[N12] triclinic TlPS2Se2 (P1), keeping the InPS2Se2 lattice: calculated band-gap energy = 1.1 eV
[HSE12] cubic YRhSe (F-43m), keeping the YRhTe lattice: calculated band-gap energy = 0.0 eV
[HSE06] Sr2HgO3 (R-3m), on the lattice of Ba2HgO3: calculated band-gap energy = 3.2 eV
[PBEsol] monoclinic SnCdSeTe (Pm), keeping the SnGeSeTe lattice: calculated band-gap energy = 0.0 eV